Calculated properties

A neutral Zn self-interstitial in Cr4ZnGaS8 (I-4m2) (vs. pure elements, 28 atoms/cell) was studied in DFT (LDA) (remark: doubtful: it includes the strain energy of another functional's geometry), where its formation enthalpy equals 1.40 eV.
Within DFT-r2SCAN, a substitutional Si impurity at the Ni site in SrLaNiO4 (I4mm) (1-in-5 replacement) is found to have a cell length a of 3.788 angstrom, a c lattice constant of 12.52 angstrom, a doped-site bond distance d_avg, averaged over the 6 nearest neighbours of 1.829 angstrom and a change in cell volume per atom of -0.551 %.
Within HSEsol+SOC, the (100) surface of CsAsF4 (C2) (19.0 Å film) is found to have a calculated energy gap of 6.17 eV.
Within DFT-r2SCAN, KRb3Li4Te4 (I4mm) is found to have an average volume per atom of 32.0 Å³/atom.
Within DFT (LDA), a (100) slab of Ti2Cu3Al (Cmmm) (8.3 Å slab) is found to have a calculated energy gap of 0.00 eV.
Within MACE-MPA-0 (machine-learned potential), RbY2TlS4 (P-6m2) is found to have a ΔEf of -1.68 eV per atom.
Within DFT-HSE06, a substitutional S impurity at the P site (site 1 of 4) in In2PAs (R3m) (1-in-12 replacement) (remark: doubtful: it includes the strain energy of another functional's geometry) is found to have a substitutional energy of 0.33 eV.
A neutral Si-on-Mn antisite (site 2 of 2) in Na2MnSiSe4 (P-4) (32-atom cell) was studied in SCAN, where its total magnetic moment per cell equals 5 μ_B and its maximum atom-resolved spin moment equals 4.370 μ_B.
A substitutional Ge impurity at the As site in BaTiAs2O8 (P-3) (1-in-6 replacement) was studied in DFT-PBEsol, where its total magnetic moment per cell equals 1 μ_B and its maximum atom-resolved spin moment equals 0.388 μ_B.
A (001) slab of Au8In2Ge (Immm) (5.9 Å slab) was studied in DFT-r2SCAN (remark: doubtful), where its mean density of states in a window of roughly ±0.2 eV centred on EF equals 0.320 states/eV per atom.
A (11-20) slab of BaZn (P63/mmc) (11.5 Å slab) was studied in r²SCAN+SOC (remark: doubtful: it includes the strain energy of another functional's geometry), where its surface energy equals 0.52 J/m2.
A (010) slab of Ba2CaS3 (Immm) (12.3 Å slab) was studied in sX-LDA, where its calculated minimum direct energy gap equals 2.643 eV.
A (100) film of Sr4Sb2N (about 10 Å thick, orientation given in the ordered crystal's axes, with arsenic in place of the outermost antimony) was studied in HSEsol+SOC, where its electron work function equals 3.45 eV.
Within DSH, a neutral Zr-on-Ba antisite (site 2 of 2) in Ba3ZrTi2O9 (P-3m1) (30-atom cell) is found to have a calculated energy separation between the highest filled and lowest empty states of 0.000 eV.
Measurements on bulk Tl2CdGeSe4 (tetragonal, I-42m) find a band gap of 1.71 eV. A (001) slab of Tl2CdGeSe4 (I-42m) (6.7 Å slab) was studied in sX-LDA, where its calculated minimum direct energy gap equals 0.251 eV.
A (100) slab of CdSn4Se5 (I4/m) (14.0 Å slab) was studied in DFT-PBEsol, where its surface energy equals 0.38 J/m2.
A (100) slab of V3C (Pmmn) (8.3 Å slab) was studied in r²SCAN+D3(BJ), where its surface energy equals 3.16 J/m2.
Within DFT-r2SCAN, Hf3IrAl3Si2 (P-62m) is found to have a mean density of states in a window of roughly ±0.2 eV centred on EF of 0.548 states/eV per atom.
Ir2Pt (P-3m1) was studied in DFT-HSE06, where its mean density of states in a window of roughly ±0.4 eV centred on EF equals 0.837 states/eV per atom.
Within HLE16, RaBiO2I (Cmcm) (remark: doubtful) is found to have an electron effective mass of 0.77 m_0.
Within DFT-PBEsol, the (110) surface of ScFeAl2 (P4/mmm) (6.2 Å film) is found to have a mean density of states in a window of roughly ±0.2 eV centred on EF of 1.235 states/eV per atom and a maximum atom-resolved spin moment of 1.904 μ_B.
Within DFT-HSE06, the (11-20) surface of Ag3Cu (P-6m2) (4.2 Å film) is found to have a calculated energy gap of 0.00 eV.
A substitutional Bi impurity at the Ge site (site 1 of 3) in ZrTiNi2Ge4 (P4mm) (1-in-16 replacement) was studied in DFT-r2SCAN, where its substitutional energy equals 1.56 eV.
Within DFT-r2SCAN, WC-type NbN (P-6m2) is found to have a mean density of states in a window of roughly ±0.4 eV centred on EF of 0.125 states/eV per atom.